Calculated properties

Within DFT-r2SCAN, VNi$_{12}$Ge$_3$ in P4/mmm is found to have a shear modulus of 102 GPa, a Young's modulus of 265 GPa, a Poisson ratio of 0.30, a density of 9.20 g/cm³, a hydrostatic bulk modulus of 220 GPa and a universal anisotropy index of 0.31. YMnCoC$_2$ in I$\bar{4}$m2 was studied in DFT-r2SCAN, where its shear modulus equals 64.2 GPa, its Young's modulus equals 170 GPa, its Poisson ratio equals 0.33, its density equals 6.59 g/cm³, its hydrostatic bulk modulus equals 163 GPa and its universal anisotropy index equals 1.3. Ca$_2$NiIr$_4$Ge$_3$ in P$\bar{4}$m2 was studied in DFT-r2SCAN, where its shear modulus equals 51.9 GPa, its Young's modulus equals 140 GPa, its Poisson ratio equals 0.35, its density equals 10.7 g/cm³, its hydrostatic bulk modulus equals 155 GPa and its universal anisotropy index equals 0.20. CaCr$_2$S$_4$ in Imma was studied in DFT-r2SCAN, where its shear modulus equals 48.2 GPa, its Young's modulus equals 118 GPa, its Poisson ratio equals 0.23, its density equals 3.31 g/cm³, its hydrostatic bulk modulus equals 71.8 GPa and its universal anisotropy index equals 0.41. Within DFT-r2SCAN, Li$_2$PtH$_2$ in Immm is found to have a shear modulus of 31.3 GPa, a Young's modulus of 77.9 GPa, a Poisson ratio of 0.24, a density of 7.12 g/cm³, a hydrostatic bulk modulus of 50.2 GPa and a universal anisotropy index of 1.0. CaLaPd$_5$Ge$_2$ in P4/mmm was studied in DFT-r2SCAN, where its shear modulus equals 33.8 GPa, its Young's modulus equals 91.5 GPa, its Poisson ratio equals 0.36, its density equals 8.46 g/cm³, its hydrostatic bulk modulus equals 105 GPa and its universal anisotropy index equals 0.41. Within r2SCAN+rVV10, La$_2$NiSb in Pnma is found to have a shear modulus of 30.7 GPa, a Young's modulus of 78.3 GPa, a Poisson ratio of 0.28, a density of 6.90 g/cm³, a hydrostatic bulk modulus of 57.6 GPa and a universal anisotropy index of 0.19. Ba3Fe2RuO9 in P-3m1 was studied in r2SCAN+U, where its shear modulus equals 69.4 GPa, its Young's modulus equals 179 GPa, its Poisson ratio equals 0.29, its density equals 6.52 g/cm³, its hydrostatic bulk modulus equals 142 GPa and its universal anisotropy index equals 1.0. Sr$_2$Ni$_2$ZrS$_5$ in C2/m was studied in DFT-r2SCAN, where its shear modulus equals 33.3 GPa, its Young's modulus equals 85.0 GPa, its Poisson ratio equals 0.27, its density equals 4.52 g/cm³, its hydrostatic bulk modulus equals 62.5 GPa and its universal anisotropy index equals 0.49. Within DFT-r2SCAN, Ba$_2$Ag$_2$Sn in C2/c is found to have a shear modulus of 16.8 GPa, a Young's modulus of 43.9 GPa, a Poisson ratio of 0.30, a density of 6.54 g/cm³, a hydrostatic bulk modulus of 37.4 GPa and a universal anisotropy index of 0.23. RuRhPt2 in P4mm was studied in DFT-r2SCAN, where its shear modulus equals 135 GPa, its Young's modulus equals 351 GPa, its Poisson ratio equals 0.30, its density equals 17.1 g/cm³, its hydrostatic bulk modulus equals 288 GPa and its universal anisotropy index equals 0.20. BiPdSbO6 in P312 was studied in DFT-r2SCAN, where its shear modulus equals 64.4 GPa, its Young's modulus equals 169 GPa, its Poisson ratio equals 0.31, its density equals 7.46 g/cm³, its hydrostatic bulk modulus equals 145 GPa and its universal anisotropy index equals 0.50. Ca$_8$Mg$_2$Ni in C2/m was studied in DFT-r2SCAN, where its shear modulus equals 9.4 GPa, its Young's modulus equals 24.7 GPa, its Poisson ratio equals 0.32, its density equals 1.90 g/cm³, its hydrostatic bulk modulus equals 22.6 GPa and its universal anisotropy index equals 0.97. Within DFT-r2SCAN, Sc3Ru2In3 in P-62m is found to have a shear modulus of 42.2 GPa, a Young's modulus of 111 GPa, a Poisson ratio of 0.32, a density of 7.18 g/cm³, a hydrostatic bulk modulus of 99.8 GPa and a universal anisotropy index of 0.04. Mn2Sn3O8 in C2/m was studied in r2SCAN+U, where its shear modulus equals 44.1 GPa, its Young's modulus equals 119 GPa, its Poisson ratio equals 0.35, its density equals 5.83 g/cm³, its hydrostatic bulk modulus equals 126 GPa and its universal anisotropy index equals 2.8. Hf$_2$Fe$_2$Si$_2$C in C2/m was studied in DFT-r2SCAN, where its shear modulus equals 117 GPa, its Young's modulus equals 285 GPa, its Poisson ratio equals 0.21, its density equals 9.62 g/cm³, its hydrostatic bulk modulus equals 165 GPa and its universal anisotropy index equals 0.33.